Q: What does PET-MAD-S 1.6 (machine-learned potential) give for Na4PdPtH4 (Cmmm)?
A: The lowest Γ-point phonon frequency excluding acoustic modes (imaginary reported as negative) is 34.49 cm⁻¹.

Q: What does rVV10 give for AlPbTe3 (P-31m)?
A: The lowest Γ-point phonon frequency excluding acoustic modes (imaginary reported as negative) is -31.43 cm⁻¹.

Task: estimate the LDA result for zinc-blende indium phosphide (F-43m) (-1% biaxial strain in the (110) plane).
Answer: lowest Γ-point phonon frequency excluding acoustic modes (imaginary reported as negative) 310.9 cm⁻¹

Q: What does PBEsol give for Zn6SnO8 (Fm-3m)?
A: The lowest Γ-point phonon frequency excluding acoustic modes (imaginary reported as negative) is 59.70 cm⁻¹ and the double refraction (ne − no) is 0.000.

Task: estimate the PBEsol result for calcium pyrovanadate (P-1).
Answer: lowest Γ-point phonon frequency excluding acoustic modes (imaginary reported as negative) 62.69 cm⁻¹, ε∞ (isotropic average) 4.077 and long-wavelength refractive index n∞ averaged over polarisation directions 2.019

Q: What does PBEsol give for MgAu2SiSSe3 (Cm)?
A: The lowest Γ-point phonon frequency excluding acoustic modes (imaginary reported as negative) is -39.35 cm⁻¹.

Task: estimate the r2SCAN result for BaCaSn2O6 (Imm2).
Answer: lowest Γ-point phonon frequency excluding acoustic modes (imaginary reported as negative) -84.30 cm⁻¹, ε∞ (isotropic average) 4.165 and long-wavelength refractive index n∞ averaged over polarisation directions 2.041

Task: estimate the PBEsol result for In7P6Sb (R3m).
Answer: lowest Γ-point phonon frequency excluding acoustic modes (imaginary reported as negative) 24.28 cm⁻¹